Simulation summary

formula & case & functional & remark & bulk energy of the parent phase with respect to monoclinic P21/c bulk [meV per cation] \\
\hline
a free-standing (101) film of 8 cation layers cut from polar orthorhombic (Pca21) HfO2 & polar axis c, bare & LDA on r2SCAN+rVV10 geometries & not checked against measurements & 48.6 \\
freestanding (011)-oriented ZrO$_{2}$ thin film 3 cation layers thick, cut from the ferroelectric orthorhombic Pca2_1 phase & bare slab, polar direction along c, face labels follow the polarization of the bulk-truncated structure & HSE06 on r2SCAN+rVV10 geometries & not checked against measurements & 62.7 \\
freestanding (011)-oriented Hf$_{0.5}$Zr$_{0.5}$O$_{2}$ thin film 8 cation layers thick, cut from the ferroelectric orthorhombic Pca2_1 phase & polar axis along c, alternating Hf and Zr planes, 1 HF adsorbed per 37 Å² surface cell on each side & one-shot HSE06 on r2SCAN+rVV10 orbitals and geometries & not checked against measurements & 66.1 \\